We ran r2SCAN meta-GGA on silver pyrosulfate [C2/m] and found that its average Ag Bader charge is 0.81 e, its average S Bader charge is 4.02 e and its average O Bader charge is -1.38 e.